Simulation summary

| Compound | Space group | System | Functional | Remark | E − E_FM (reference started ferromagnetic) [meV per Fe atom] |
|---|---|---|---|---|---|
| PdFe | #166 | spins antiparallel between neighbouring (11-20) planes | DFT (r2SCAN) | doubtful: it includes the strain energy of another functional's geometry | 269.9 |